Computed values

Formula & Space group & Case & Method & Result \\
\hline
calcite LuBO$_{3}$ & R$\bar{3}$c, rhombohedral & - & r2SCAN & calculated E$_{g}$ (direct) 6.112 eV \\
Pb2ZrTiO6 & Pmm2 & +1.2% biaxial strain in the (001) plane & SevenNet-l3i5 (machine-learned potential) & energy relative to the unstrained structure 1.614 meV per atom; average in-plane stress (tensile positive) 1.590 GPa \\
HgPbF$_{6}$ & P4/mmm, tetragonal & - & r²SCAN+D3(BJ) & average DOS within approximately ±0.2 eV of the Fermi level 0.125 states/eV per atom \\
ordered SnSe$_{1.25}$S$_{0.75}$ & Cm, monoclinic & under biaxial strain of -2% in the (010) plane & LAK & reciprocal of the direction-averaged inverse hole effective mass 0.714 m_0 \\